the Bethe-Salpeter equation for an X-ray absorption spectrum (on r2SCAN's bands) run on kesterite-type CZGeS, element: S finished: BSE-calculated cross-section σ at the first peak of the sulfur K-edge NEXAFS spectrum = 0.19 Mb